We ran r²SCAN + spin-orbit coupling on VFe₄AlSi₂ [R-3m, rhombohedral] (remark: The undoped crystal's own electrons and holes change the coefficient by 10 μV/K or more up to 10¹⁸ per cm³ at 600 K and up to 10¹⁹ at 900 K, and the second set's often at heavier doping and lower temperature too. Those values hang on the gap, and on giving electrons and holes the same relaxation time) and found that its σa/τ (undoped, 600 K) is 0.039 ×10¹⁸ per Ω m s, its σa/τ (undoped, 900 K) is 0.60 ×10¹⁸ per Ω m s, its ratio of c-axis electrical conductivity to relaxation time at 600 K without doping is 0.037 ×10¹⁸ per Ω m s and its ratio of c-axis electrical conductivity to relaxation time at 900 K without doping is 0.53 ×10¹⁸ per Ω m s.
When Li6CuB4O10 [P-1] is calculated with r2SCAN, the r.m.s. amplitude of vibration of boron parallel to the a axis at 298 K is 0.100 Å, the rms displacement of B along the b axis at 298 K is 0.083 Å, the square root of the c-axis mean-square displacement (MSD) of B at 298 K is 0.075 Å, the r.m.s. amplitude of vibration of oxygen parallel to the a axis at 298 K is 0.126 Å, the rms displacement of O along the b axis at 298 K is 0.093 Å and the square root of the c-axis mean-square displacement (MSD) of O at 298 K is 0.080 Å.